trigonal HgSb2O6 (space group P-31m) was studied in r2SCAN, where its calculated band gap Eg equals 1.18 eV.
Within r2SCAN+rVV10, Mg3Ga4Se9 (space group P-3m1) is found to have a vertical energy spacing from the valence band edge to the next band below of 0.00 eV, a minimum energy separation to the next conduction band for states near the CBM of 0.16 eV, a closest approach in energy of the top valence band to the next lower band around the VBM of 0.00 eV and an avg. intralayer electron eff. mass of 0.13 m₀.
Within r2SCAN+rVV10 with independent particles and r2SCAN+rVV10's gap, monoclinic Cd2ZnTe3 (space group Cc) is found to have an IPA optical dielectric constant of 7.92 and a polarization anisotropy of the absorption onset of 0.01 eV.
AuBiAs6P8 (space group Pnma) was studied in r2SCAN, where its volume per atom equals 24.2 Å^3/atom.
orthorhombic InTeI (space group Pmn2_1) was studied in r2SCAN+rVV10, where its DOS effective mass of electrons mde equals 0.26 m₀, its electron effective mass in the lightest direction equals 0.22 m₀, its effective electron mass mn* in the direction of largest mass equals 0.33 m₀, its energy separation to the next conduction band at the CBM equals 0.54 eV, its valence-band DOS effective mass equals 2.02 m₀ and its minimum eigenvalue of the hole effective-mass tensor equals 0.59 m₀.
tetragonal Ra2IrH4 (space group I4/mmm) was studied in PBEsol, where its 300 K resistivity of 8-nm-wide square nanowires calculated with spin-orbit interaction equals 36.8 micro-ohm cm.
Within r2SCAN, NaLiIn5 (space group P4/mmm) is found to have a hyperbolic bandwidth of 0.00 eV, a chroma in the L*a*b* color space of 0.00, a lightness L* of 93, a color coordinate a* of 0.00, a b* color value (+ yellow, − blue) of 0.00 and a lowest plasma energy Ep over electric-field directions of 6.99 eV.
triclinic P2TeO7 (space group P-1) was studied in HSE06, where its calculated band gap Eg equals 5.58 eV.